hexagonal MgTe (11-20)/trigonal CaZn2P2 (10-11) interface / r2SCAN+rVV10 / work of separation: 0.380 J/m² / shortest distance across: 2.63 Å / interface dipole: 1.10 eV
Pm-3m KTaO3(110) on F-43m GaAs(110) / r2SCAN+rVV10 / work of separation: 0.977 J/m² / shortest distance across: 1.99 Å / interface dipole: -1.25 eV
P-3m1 Ni2In3(0001) on P6/mmm MgB2(10-11) / r2SCAN+rVV10 / work of separation: 1.64 J/m² / shortest distance across: 2.12 Å / contact potential: 0.767 eV
cubic Ag (100)/tetragonal BaMoO4 (001) interface / r2SCAN+rVV10 (remark: this method failed a lab check: work of separation) / work of separation: 0.549 J/m²
cubic Al (100)/orthorhombic LaYO3 (100) interface / r2SCAN+rVV10 (remark: this method failed a lab check: work of separation) / work of separation: 1.37 J/m²
Fm-3m AcH2(111) on Fm-3m Th(111) / r2SCAN+rVV10 / work of separation: 1.35 J/m² / shortest distance across: 2.48 Å / contact potential: -1.22 eV
hexagonal Be (0001)/cubic Cu (111) interface, fit 2 / r2SCAN+rVV10 / work of separation: 3.55 J/m² / shortest distance across: 2.13 Å / contact potential: 0.506 eV
P63mc MoN(11-20) on Pnnm CuSe2(010) / r2SCAN+rVV10 / work of separation: 2.18 J/m² / shortest distance across: 1.95 Å / contact potential: -0.861 eV
cubic BaZrO3 (110)/orthorhombic LaInO3 (001) interface / r2SCAN+rVV10 / work of separation: 2.89 J/m² / shortest distance across: 2.11 Å / interface dipole: 0.101 eV
monoclinic Bi2In4S9 (001)/cubic AlSb (110) interface / r2SCAN+rVV10 / work of separation: 0.790 J/m² / shortest distance across: 2.30 Å / interface dipole: -0.404 eV
P-3m1 La2O3(0001) on Pnma GeSe(100), fit 2 / r2SCAN+rVV10 / work of separation: 0.493 J/m² / shortest distance across: 1.94 Å / interface dipole: -1.04 eV
cubic CdSe (111)A/hexagonal MoS2 (0001) interface / r2SCAN+rVV10 / work of separation: 0.351 J/m² / shortest distance across: 3.17 Å / interface dipole: 0.136 eV
monoclinic Ni3Sn4 (001)/cubic LiGa (100) interface / r2SCAN+rVV10 / work of separation: 1.64 J/m² / shortest distance across: 2.34 Å / contact potential: 0.672 eV
tetragonal LaCuOSe (100)/tetragonal SrHBr (001) interface / r2SCAN+rVV10 / work of separation: 0.395 J/m² / shortest distance across: 3.33 Å / interface dipole: -0.193 eV
hexagonal Pt2Si3 (0001)/hexagonal Zn (0001) interface / r2SCAN+rVV10 / work of separation: 1.88 J/m² / shortest distance across: 2.54 Å / contact potential: 0.112 eV
cubic ErMg (110)/rhombohedral ZnSnF6 (01-12) interface / r2SCAN+rVV10 (remark: this method failed a lab check: work of separation) / work of separation: 5.40 J/m²